Calculated properties

We ran HISS on the (110) surface of ScHf4Rh5 [P4/mmm] (4.6 Å film) and found that its calculated band gap is 0.00 eV.
When CCrNNb [R3m, No. 160] is calculated with r²SCAN, the density of states within about 0.4 eV of the Fermi level is 0.206 states/eV per atom, the spin polarisation near the Fermi level is -61.94 % and the largest spin moment on one atom is 2.251 μB.
We ran rev-vdW-DF2 on an iridium atom occupying a rhodium lattice site (Ir_Rh) in In3Rh2Sc3 [P-62m, No. 189] (1 in 6) and found that its density of states within about 0.4 eV of the Fermi level is 0.627 states/eV per atom.
We ran SCAN on an ordered In0.5Ga0.5S0.5Se0.5(100) slab [Pmn2_1, No. 31] (7.7 Å film) and found that its electron affinity is 4.58 eV.
When Ag6Au2Mn [C2/m, No. 12] is calculated with r²SCAN (remark: doubtful), the spin polarisation near the Fermi level is -14.54 %.
When ordered Ta0.2Nb0.8Ru [P4/m, No. 83] is calculated with PET-OMAD-S (machine-learned potential), the elastic constant C44 is 69.11 GPa, the Poisson's ratio (Hill average) is 0.397, the longitudinal speed of sound in a polycrystal is 5.244 km/s, the transverse speed of sound in a polycrystal is 2.170 km/s and the elastic Debye temperature is 293.0 K.
When a neutral sulfur vacancy (V_S) (next to 1 Al, 1 Mg and 2 Ti) in AlMg2S8Ti3 [R-3m, No. 166] (28-atom cell, from the pure elements) is calculated with MACE-MPA-0 (machine-learned potential), the defect formation energy is 3.47 eV.
We ran GGA-PBEsol on a neutral oxygen vacancy (V_O) (site 2 of 3) in CuIrO5Sr [C2/c, No. 15] (32-atom cell, from the pure elements) (remark: doubtful) and found that its defect formation energy is 2.03 eV.
We ran r²SCAN on a C2MgSSc4(11-20) slab [P-6m2, No. 187] (8.4 Å film) and found that its mean distance to the nearest neighbour is 2.337 Å, its distance between the film's outermost nuclei is 7.506 Å and its shortest distance between two atoms is 2.101 Å.
When CoGaGe [P4/nmm, No. 129] is calculated with r²SCAN, the density of states within about 0.4 eV of the Fermi level is 0.343 states/eV per atom, the spin polarisation near the Fermi level is 10.63 % and the largest spin moment on one atom is 0.718 μB.
When ordered Ge0.25Si0.75 [Pmm2, No. 25] is calculated with GGA-PBEsol, the calculated gap between filled and empty levels is 0.094 eV.
We ran LDA on a CuInPdTi(110) slab [F-43m, No. 216] (4.4 Å film) and found that its work function is 4.41 eV.
We ran HLE17 on Pt8Ag [I4/mmm] and found that its calculated band gap is 0.00 eV.
When Ge substituting for Se in 1T-TiSe2 [P-3m1] (1 in 18) is calculated with HSE (remark: doubtful: it includes the strain energy of another functional's geometry), the substitution energy is 3.27 eV.
When a neutral oxygen vacancy (V_O) (3-fold site) in β-CdO4U (24-atom cell, from the pure elements) is calculated with MACE-MPA-0 (machine-learned potential), the defect formation energy is 3.49 eV.
We ran PET-MAD-S 1.6 (machine-learned potential) on As2CaCu2F2Pb [Imma, No. 74] and found that its shear modulus (Hill average) is 19.42 GPa, its Young's modulus (Hill average) is 52.60 GPa, its highest zone-centre vibration of the computed cell is 365.6 cm⁻¹, its energy of mixing from CaCuAsF and PbCuAsF in the P4/nmm structure is -1.997 meV/atom, its Poisson's ratio (Hill average) is 0.354 and its longitudinal speed of sound in a polycrystal is 3.592 km/s.